Calculated properties

PBEsol ΔSCF on r2SCAN geometries gives a Cu–Al defect pair (Cuᵢ–Al_{Si}) in α-quartz silica (P3₂21, #154) (charge 0, atom: Cu with 4 O at 1.96 to 2.45 Å, part of the defect) (remark: such values missed their lab check, which had only other elements) a Cu 2p core-level binding energy shift relative to interstitial Cu in charge state +1 of -1.41 eV.
r2SCAN on r2SCAN+rVV10 geometries gives intact adsorbed SiMe3(OMe) on fluorinated monoclinic HfO2(-111), with 18.3 F per nm² (coverage 0.76 per nm²) (remark: the surface is metastable, as it has a lower form; a bond of the surface opens) an adsorbate-induced VL shift vs. the surface before adsorption of -1.73 eV.